{"compound": "TlMg11Se8S4", "space_group": "P1", "system": "(01-1) face", "method": "r²SCAN", "remark": "may be polar", "surface energy γ [J/m²]": 0.7}
{"compound": "Tl3Zr6N4", "space_group": "P63/mmc", "system": "(0001) face", "method": "r²SCAN", "surface energy γ [J/m²]": 0.4}
{"compound": "BaLaAlHfO6", "space_group": "F-43m", "system": "(210) face", "method": "r²SCAN", "surface energy γ [J/m²]": 1.4}
{"compound": "Gd3InO6", "space_group": "R-3", "system": "(11-23) face", "method": "r²SCAN", "surface energy γ [J/m²]": 1.2}
{"compound": "Mg13Cd4Al12", "space_group": "I-43m", "system": "(411) face", "method": "PBEsol", "surface energy γ [J/m²]": 0.8}
{"compound": "Os4GeSi3", "space_group": "R-3m", "system": "(0001) surface", "method": "r²SCAN", "surface energy γ [J/m²]": 1.9}
{"compound": "wurtzite-stannite copper cadmium germanium sulfide", "space_group": "Pmn21", "system": "(010) face", "method": "r²SCAN", "surface energy γ [J/m²]": 0.2}
{"compound": "Bi2MgTe4", "space_group": "Fd-3m", "system": "(100) face", "method": "r²SCAN+rVV10", "surface energy γ [J/m²]": 0.4}
{"compound": "Ba4CuZn3Si19", "space_group": "R3c", "system": "(12-32) face", "method": "r²SCAN", "surface energy γ [J/m²]": 0.9}
{"compound": "Ta3Pd6Hg2", "space_group": "Immm", "system": "(001) surface", "method": "r²SCAN+rVV10", "surface energy γ [J/m²]": 0.5}
{"compound": "KCuTiSe2S", "space_group": "Cmcm", "system": "(011) face", "method": "r²SCAN", "surface energy γ [J/m²]": 0.3}
{"compound": "HfRh", "space_group": "Cmcm", "system": "(010) surface", "method": "r²SCAN", "surface energy γ [J/m²]": 1.7}
{"compound": "zirconium tritelluride (ZrTe3)", "space_group": "P21/m", "system": "(001) face", "method": "r²SCAN+rVV10", "surface energy γ [J/m²]": 0.2}
{"compound": "La2Cu2Te", "space_group": "R-3m", "system": "(01-12) surface", "method": "r²SCAN", "surface energy γ [J/m²]": 0.8}
{"compound": "double perovskite barium indium tantalate", "system": "(110) face", "method": "r²SCAN", "surface energy γ [J/m²]": 1.4}
{"compound": "Ni3CoTe8", "space_group": "R-3", "system": "(3-1-21) face", "method": "r²SCAN", "surface energy γ [J/m²]": 0.4}
{"compound": "Ca7AgZn8O16", "space_group": "Pm", "system": "(101) face", "method": "r²SCAN", "remark": "may be polar", "surface energy γ [J/m²]": 1.0}
{"compound": "Pt3AuPb4", "space_group": "P-3m1", "system": "(11-20) surface", "method": "r²SCAN", "surface energy γ [J/m²]": 0.7}
{"compound": "Cr16SiB15", "space_group": "Amm2", "system": "(113) face, non-spin-polarized", "method": "PBEsol", "surface energy γ [J/m²]": 3.4}
{"compound": "orthorhombic zinc silicon nitride", "system": "(110) face", "method": "r²SCAN", "surface energy γ [J/m²]": 2.1}
{"compound": "GdIn7Se20", "space_group": "P21", "system": "(10-1) face", "method": "r²SCAN+rVV10", "surface energy γ [J/m²]": 0.2}
{"compound": "TaNiPd2", "space_group": "I4/mmm", "system": "(101) face, non-spin-polarized", "method": "r²SCAN", "surface energy γ [J/m²]": 2.5}
{"compound": "Li3Ti3Ta5Ir8Si8", "space_group": "Amm2", "system": "(021) face", "method": "r²SCAN", "remark": "may be polar", "surface energy γ [J/m²]": 2.1}
{"compound": "Ru2TeS3", "space_group": "R3", "system": "(10-14) face", "method": "r²SCAN+rVV10", "remark": "may be polar", "surface energy γ [J/m²]": 1.6}